Computed values

formula; case; theory; remark; relaxation volume at charge -3, Fermi level at the top of the valence band [Å^3]; Ω_rel for q = -3 with EF at the conduction-band minimum [Å^3]; sensitivity of the defect formation energy to biaxial tensile strain in the (001) plane, charge state -3, electron chemical potential at the VBM [meV/%]; slope of defect formation energy vs. tensile strain, uniaxial stress along [100], charge -3, Fermi level at the valence band edge [meV/%]
aluminum nitride (AlN); Li–C complex (Li_Al–C_N), in its lowest form at each charge; HSE06; "the pair may not be bound; not checked against measurements"; 9.9; -11.1; -614; -218